crystal  symmetry  system  method  result
alpha-TiCl3  R-3  nanosheet, 1 ML  PBE+D3(BJ)  cleavage energy E_cl 0.23 J m⁻²
Al2PAs  R3m  -  DFT (PBE)  formation energy per atom -0.55 eV per atom
Ni2CoRuSi8  Cmmm  -  DFT (PBE)  a 7.760 Å; lattice constant b 10.96 Å; c-axis lattice parameter 3.853 Å
WTaC  P3m1  (11-20) surface plane, t_film = 4.6 Å  DFT (PBEsol)  surface energy γ 3.74 J m⁻²